When CaLa3N in Pm-3m is calculated with r²SCAN+rVV10, the perceptual lightness L* is 81, the CIELAB a* (+ red, − green) is 3, the b* value is 11 and the chroma C* is 11. When the Sr-La-Ga compound SrLaGa3 in Cmcm is calculated with r2SCAN, the perceptual lightness L* is 75, the CIELAB a* (+ red, − green) is 1, the b* value is 2 and the chroma C* is 2. We ran r2SCAN on the Cu-Au-Zn compound Cu2AuZn in P4/mmm and found that its perceptual lightness L* is 84, its CIELAB a* (+ red, − green) is 7, its b* value is 13 and its chroma C* is 15. We ran r2SCAN on the Mg-Ag-Zn compound MgAg2Zn9 in R-3m and found that its perceptual lightness L* is 87, its CIELAB a* (+ red, − green) is 1, its b* value is -2 and its chroma C* is 3.